Simulation summary

| compound | symmetry | system | method | calculated band gap [eV] |
|---|---|---|---|---|
| Ni3Ta2 | P4/nmm | (110) surface, 8.9 Å thick | DFT-r2SCAN | 0.00 |
| bismuth selenide chloride | Pnma | - | HSE06@PBE | 2.34 |